amorphous In-Ga oxide (In:Ga = 1:5), O atom (bonded to 3 Ga at 1.86 to 1.91 Å), defect-free, quenched sample 5 | r2SCAN with semicore states (remark: such values missed their lab check; a learned potential made the glass) | electric quadrupole coupling constant C_Q of the O-17 nucleus: 5.55 MHz
the aqueous cleavage of the Si-N bond of Si(OH)3-NHSi(NH2)3 (a cluster model of silicon nitride) by water (helped by H3PO4), 3 further explicit waters, etchant at 1 mol/L, associative path | ωB97M-V/C-PCM//B3LYP-D4 (remark: this method missed its lab check) | Gibbs free energy of association of the separated reactants into the reactant complex at 25 °C: -18.3 kJ mol⁻¹ | Gibbs free energy of the first transition state (Si-O bond formation) relative to the separated reactants at 25 °C: 27.1 kJ mol⁻¹ | G(first intermediate, adduct) − G(separated reactants) at 25 °C: 23.8 kJ mol⁻¹ | second-intermediate free energy referenced to the free reactants (adduct, 25 °C): 50.4 kJ mol⁻¹ | Gibbs free energy of TS3 (H transfer) relative to the separated reactants at 25 °C: 44.1 kJ mol⁻¹ | Gibbs energy of the third reaction intermediate (adduct) minus the summed Gibbs energies of the individual reactants at 25 °C: 29.3 kJ mol⁻¹
the aqueous cleavage of the Si-O bond of Si(C(CH3)3)(OH)2-OSiH3 (a cluster model of a low-k film or a silane's monolayer) by H3PO4, 3 further explicit waters, etchant at 1 mol/L, associative path | r2SCAN-D4/SMD//B3LYP-D4 (remark: this method missed its lab check; the change with temperature is unreliable) | base-10 logarithm of the per-bond Eyring rate in s⁻¹ at 80 °C and an etchant concentration of 1 mol L⁻¹: -3.0 | base-10 logarithm of the per-bond Eyring rate in s⁻¹ at 160 °C and an etchant concentration of 1 mol L⁻¹: -2.2
diamond cubic Si, pair made of a substitutional B impurity and a substitutional Te impurity (B_Si–Te_Si), charge 0, spin 1/2, about Cs symmetry, nucleus: Si with 3 Si at 2.34 Å and 1 Te at 2.64 Å, 4.21 Å from the atom with the most spin | HSE06 hybrid DFT (remark: the cell is far too small for this state; sensitive to the k-mesh; the isotropic part lacks core polarization) | ²⁹Si A-tensor principal component of least magnitude: 1.42 MHz | ²⁹Si principal hyperfine coupling constant (intermediate in magnitude): 1.42 MHz | largest-magnitude principal value of the ²⁹Si hyperfine tensor: -19.3 MHz
hydroxylated α-Al2O3(0001) surface with 15.3 bridging OH groups per nm², band of the bend of OH bonded to two Al (mixed with the rock of CH3 bonded to Si; the lower in wavenumber of 2 such; 6 modes per cell) at the reacting site before the step O-SiMe3* + TiCl4 → O-TiCl3* + SiMe3Cl (earlier: SiMe3(NMe2) binds at O-H and loses NMe2 as HNMe2), 1.4 nm² cell | DFT (PBEsol) (remark: not checked against measurements) | IR intensity per cell from the dynamic dipole normal to the surface: 59 km/mol
elementary step Ir(CH2CHCH2)(CO)3* + O* ⟶ Ir(CO)3* + CH2CH(CH2)O* on O-precovered Ir(111) at 7.4 O per nm², 1.61 nm² cell | optB88-vdW//rev-vdW-DF2 (remark: the same calculation in rev-vdW-DF2 missed its lab check on clean surfaces' barriers; a ligand is bound by another atom than usual; an adsorbed state may be short-lived; the barrier may be far too high, as the path may not begin at the reactant's lowest pose; a lower path, on which other bonds change too, may exist; the barrier may be too low, as DFT didn't follow the whole path; a lower path may have been missed) | Ea relative to separately adsorbed reactants: 2.93 eV
glassy In2O3, In atom (with a share of the trapped electrons; neighbours O at 2.15, 2.24, 2.24 and 2.34 Å; nearest metal In at 3.10 Å; 3.28 Å from the defect) at interstitial H (charge -1; as a hydroxyl; nearest metals In at 2.5 Å, In at 2.6 Å, In at 2.6 Å, In at 2.7 Å and In at 3.0 Å) | HSE06 on r2SCAN geometries (remark: such values missed their lab check, which had only other elements; a learned potential made the glass; it may ionize in a larger cell; metals trap two of the electrons, and in HSE06 such forms are almost never as stable as charge +1; includes a lasting rearrangement of the glass) | QCC C_Q for In-115: -232 MHz | asymmetry parameter of the nuclear quadrupole interaction: 0.35
adsorbate-free InN(10-10), reaction AlCl3(g) → AlCl2* + Cl* (dissociative adsorption; AlCl2 goes to the N atom and Cl to the In atom) at two top atoms that face each other across a trough (bare In and bare N), 1.61 nm² cell | RPBE//r2SCAN+rVV10 (remark: r2SCAN+rVV10 missed its lab check on barriers) | surface reaction barrier from the adsorbed reactant, E_act: 0.45 eV | relative energy of the transition state (zero = separated reactants): -1.94 eV | barrier for the reverse reaction: 0.61 eV
bilayer of HfSSe (S-Hf-Se from the bottom) on HfSSe (Se-Hf-S from the bottom) in AcB CaB stacking, sites lettered from the bottom, anions in capitals | HSE06-D3(BJ) on r2SCAN+rVV10 geometries (remark: not checked against measurements) | potential step (top vacuum minus bottom vacuum): -6.6 mV
amorphous In-Ga-Zn-O (In:Ga:Zn = 1:4:1), O atom (bonded to 2 Ga and 1 Zn at 1.81 to 1.95 Å), defect-free, quenched sample 6 | r2SCAN with semicore states (remark: such values missed their lab check; a learned potential made the glass) | electric quadrupole coupling constant C_Q of the O-17 nucleus: 4.99 MHz
α-cristobalite SiO2(101) with 4.9 single silanols per nm², gain peak (mostly the C-H stretch of CH bonded to two C and Hf) in the infrared difference spectrum (after less before, reacting groups only, field normal to the surface, 20 cm-1 line width) of the step O-Hf(C5H5)2Cl* + H2O → O-Hf(C5H5)2(OH)* + HCl (earlier: HfCp2Cl2 binds at O-H and loses Cl as HCl), 1.6 nm² cell | r2SCAN+rVV10 (remark: such values missed their lab check in r2SCAN+rVV10; the product may have lower forms) | harmonic normal-mode frequency: 3229 cm⁻¹
PF3-precovered Ru(0001) (2.9 PF3 per nm²) with adsorbed CH2, 1.02 nm² cell | rev-vdW-DF2 (remark: this method missed its lab check on clean surfaces) | reaction energy of formation from gaseous CH4 and gaseous H2: 0.44 eV | shift in adsorption energy vs. the clean surface (positive if weaker): 0.04 eV
Mo-segregated Cu(111)/wz-AlN(000-1) coincidence interface, N-terminated, one solute atom per 0.72 nm², matched at 13:9 surface cells, rotated by 13.9°, AlN strained by -2.2% and -2.2% | RPBE (remark: the same calculation in r2SCAN missed its lab check; an idealized interface, with no sites tried inside the AlN; the cell's two interfaces act on each other across the thin layer; the fracture surfaces are metastable; the conductor would break within itself first; includes a transfer of charge that parted faces wouldn't have) | ΔW_sep per solute atom (Rice-Wang), solute on the AlN fracture surface, negative for embrittlement: -3.44 eV
the aqueous cleavage of the Hf-O bond of Hf(OH)F2-OHf(OH)3 (a cluster model of HfO2) by HCl, 3 further explicit waters, etchant at 1 mol/L, its parts already together, a path on which the metal first binds the new group | ωB97M-V/SMD//B3LYP-D4 (remark: this method missed its lab check; the change with temperature is unreliable; the metal has fewer neighbors than in many solids, so may react far more easily than its film; the metal may hold too few waters; ωB97M-V's barriers on metals are below measured ones; forms with a further bridge, which can be much lower, were left out) | overall free-energy barrier ΔG‡ (80 °C, largest climb from the reactants or any earlier minimum): 68.1 kJ mol⁻¹ | base-10 logarithm of the per-bond Eyring rate in s⁻¹ at 80 °C and a pre-associated etchant concentration of 1 mol L⁻¹: 2.8
wurtzite AlN, Pt-for-Al substitution (Pt_Al), charge +1, spin 1, about C3v symmetry, nucleus: Al with 4 N at 1.88 to 1.94 Å, 3.22 Å from the atom with the most spin, mean of 3 alike | r2SCAN on HSE06 geometries | aluminum-27 nuclear quadrupole coupling eQV_zz/h: 3.70 MHz | integrated spin magnetization in the atom's Voronoi volume: 0.004 electrons
Ni [Fm-3m], P–vacancy complex, ferromagnetic, P next to 12 Ni, including the vacancy's formation, P taken from PH3 with release of H2 | PBEsol on rescaled RPBE geometries (remark: not checked against measurements) | heat of solution without zero-point correction: -1.44 eV | heat of solution with the ZPE correction calculated in RPBE: -1.64 eV
ordered Hf0.5Zr0.5O2 [Pc], pair made of a Si-for-Hf substitution and a Sr-for-Hf substitution (Si_Hf–Sr_Hf), an ordered alloy, in its lowest form at each charge | HSE06 hybrid DFT (remark: not checked against measurements) | lowest diagonal component of the elastic dipole tensor in its principal axes, for charge state -2 and a Fermi level at the valence band edge (positive if it swells the crystal): -0.5 eV | second-largest principal value of the elastic dipole tensor Pij at q = -2 with the Fermi level at the valence band edge (positive sign for expansion): 18.9 eV | maximum principal elastic dipole, charge -2, EF − E_VBM = 0 (positive for expansion): 26.7 eV
rhombohedral BaTiO3, P interstitial (P_i), with the pure elements as reservoirs | HSE06 hybrid DFT (remark: a lower state may be missing; not checked against measurements) | formation energy for EF in the middle of the band gap: 0.99 eV | defect charge state q (EF at midgap): 3 e | energy of formation for net charge +3 with the electron chemical potential at the VBM: -5.25 eV | energy of formation for net charge +2 with the electron chemical potential at the VBM: -1.65 eV | energy of formation for net charge -1 with the electron chemical potential at the VBM: 9.58 eV
inward diffusion of O at the Cu(111) surface, the most weakly bound atom of an adsorbed layer of 9.9 O atoms/nm² (5 per cell), with the others left on the surface, from its most stable site on the surface to that up to 2.15 Å deep | rev-vdW-DF2 (remark: not checked against measurements; the layer reconstructs the surface, and other reconstructions may be lower; metastable, as a structure with a displaced host atom lies over 1 eV lower; a whole plane shifted sideways, so it may depend on the slab's size; the highest saddle was missed, so the barrier is only a lower bound; a lower minimum on the outer side makes the barrier from there higher; the saddle leads to a state with a displaced host atom) | attempt frequency at 300 °C: 6e+12 s⁻¹
gaseous MoCl4Br, name: bromotetrachloromolybdenum | binary-encounter-Bethe (BEB) theory on G0W0 levels//ωB97X-D3(BJ) (remark: not checked against measurements) | Maxwellian electron-impact ionization rate coefficient at Te = 2 eV: 5.3e-16 m³/s | Maxwellian electron-impact ionization rate coefficient at Te = 3 eV: 4.8e-15 m³/s | Maxwellian electron-impact ionization rate coefficient at Te = 5 eV: 3.3e-14 m³/s | Maxwellian electron-impact ionization rate coefficient at Te = 10 eV: 1.7e-13 m³/s
WPt2 [Immm] | r2SCAN + spin-orbit coupling + Boltzmann transport (remark: the same calculation in r2SCAN missed its lab check) | EMFP at 295 K, ∥ a (ρλ product / phonon-limited resistivity): 5.02 nm | λb at 295 K, electron mean free path from (ρλ)_b/ρph,b: 5.20 nm | c-axis electron mean free path at 295 K, ρλ/ρph: 4.62 nm | current-weighted electron MFP along a at 295 K: 6.44 nm | λe along b (current-weighted, T = 295 K): 5.42 nm | current-weighted electron mean free path along the c axis at 295 K: 5.15 nm
amorphous gallium zinc oxide with an atomic Ga:Zn ratio of 2:1, O atom (bonded to 3 Ga; 3.34 Å from the defect) at interstitial H (charge -1; as H on metal; nearest metals Ga at 1.6 Å, Zn at 2.5 Å, Zn at 3.0 Å, Zn at 3.1 Å and Zn at 3.2 Å) | r2SCAN meta-GGA (remark: not checked against measurements; a learned potential made the glass; usually not the lowest form at this charge; without the cell's charged background, about 0.2 eV higher per unit of positive charge; with the core hole its sign may differ) | initial-state O 1s core-level binding energy shift relative to the O average in the defect-free film: 0.80 eV | O 1s binding energy shift in the initial-state approximation, relative to the same atom without the defect: 0.23 eV
clean TiN(100) slab, Cl atom (in AlCl2; bonded to Al, and to Ti of the surface; one of 2 alike) of the adsorbed product of the step AlCl3 → AlCl2* + Cl*, coverage 0.86 per nm² | r2SCAN ΔSCF on r2SCAN+rVV10 geometries (remark: its lab check passed, but had no case like this; the product may have lower forms) | Cl 2p3/2 BE (vs. EF, one-point calibration to experiment): 199.53 eV
amorphous In-Ga-Zn oxide (In:Ga:Zn = 3:2:1), Zn atom (bonded to 4 O; 3.80 Å from the defect) at an O vacancy holding two H (charge +2; as one H on metal and a hydroxyl; the missing O was bonded to 1 In, 1 Ga and 1 Zn; nearest metals Zn at 1.9 Å, Ga at 1.9 Å, In at 2.3 Å, Ga at 3.3 Å and In at 3.7 Å) | LAK on r2SCAN geometries (remark: such values missed their lab check; a learned potential made the glass) | zinc-67 quadrupolar coupling C_Q: -18.7 MHz